Computed values

O* on the Tc(0001)-supported Re monolayer with +1.8% applied strain by the mean of r2SCAN and BEEF-vdW -> adsorption energy of atomic oxygen at 1/4 monolayer coverage -3.59 eV, E(swapped) − E(unswapped) for the top two layers under oxygen -0.21 eV/atom
Σ = 5 (210) grain boundary in pure molybdenum by r2SCAN (VASP, on a learned potential's structure, cutoff ev: 450, mesh ang: 45, semicore: True) -> boundary energy γ 2.248 J m-2
S jump across Si(II)-O-Si(IV) bridge no. 27 (bond angle 149°) in model A of the SiO₂/Si(110) interface by PET-MAD (a learned potential) -> migration energy 1.30 eV
O on Zr–Hf–Zr(0001) under +2% strain by the mean of r2SCAN and BEEF-vdW -> adsorption energy of atomic oxygen at 1/4 monolayer coverage -6.06 eV, ν(O–surface) at 1/4 ML coverage 423 1/cm, E(swapped) − E(unswapped) for the top two layers under oxygen -0.016 eV/atom
O on Ti(0001) exposed to 48 L O₂ at 450 K by kinetic Monte Carlo on r2SCAN (VASP) -> O_ads coverage 0.58 ML
SiH(SiH₃) + H₃Si–OSiH₃ insertion reaction by CCSD(T) (PySCF, basis: cc-pV(T+d)Z) -> E(TS) − E(separated reactants) for insertion -22.05 kJ/mol
a Σ11(113) grain boundary in Ir with O in hole 3 by r2SCAN meta-GGA -> grain boundary segregation energy per defect -1.13 eV, excess volume ΔV/A 0.908 Å
Si³⁺–O–Si⁴⁺ migration path of Si in model D of the Si(110)–SiO₂ interface (across 7, θ(Si–O–Si) = 127°) at a strain of -3.0% by HSE06 (VASP, on a learned potential's structure, mesh: 2) -> defect formation energy relative to the atom in c-Si 4.90 eV
Cu Σ13(510) GB (structure 2) with one O interstitial at site 2 by r2SCAN (VASP, on a learned potential's structure, cutoff ev: 450, mesh ang: 32) -> grain boundary segregation energy per defect -1.00 eV, boundary energy γ 0.58 J m-2
oxygen on a monolayer of Pt on Pt on Pd(111) by r2SCAN (VASP, free layers: 2, k points: 12, layers: 4) -> adsorption energy of atomic oxygen at 1/4 monolayer coverage -1.17 eV
Sn for Si in plane 3 (site 1, with 1 Ge and 3 Si as neighbours) at a contact of amorphous Ti0.50(Si,Ge)0.50 on Si0.5Ge0.5, sample 13 by HSE06 (VASP, unrelaxed, k points: 2, spin orbit: False) -> energy of segregation from the bulk 0.14 eV, change in electron barrier height (ΔΦ_B,n) -0.001 eV
B for Si in the film (site 1, with 2 Ti and 4 Si as neighbours) at a contact of amorphous Ti0.50Si0.50 on Si, wide sample 4 by a tunnelling model on HSE06+SOC -> log₁₀[ρ_c/(Ω cm²)] -8.07